Computed values

We ran PBEsol on Al grain-boundary diffusion in the (10-13)[1-210] symmetric tilt GB of HCP Ru (remark: the same calculation in r2SCAN missed its lab check) and found that its diffusion barrier of the Al_RuV_Ru pair along [1-210] is 1.21 eV and its diffusion barrier of the Al_RuV_Ru pair along [30-3-2] is 2.95 eV.